ωB97M-V//ωB97X-D3(BJ) gives the gas-phase dissociation B(CH2Ph)Cl2⁻ → B(CH2Ph)Cl⁻ + Cl (remark: not checked against measurements) an E_diss at 0 K of 4.63 eV.